With r²SCAN+rVV10, we obtain for the reaction PH2C(CH3)3(g) → PHC(CH3)3* + H* (dissociative adsorption) at the two atoms of one dimer (bare Si and bare Si) on otherwise H-covered Si(001)-2×1 (2.36 nm² cell) a length of the new P-Si bond in the product of 2.26 Å and a length of the new H-Si bond in the product of 1.49 Å.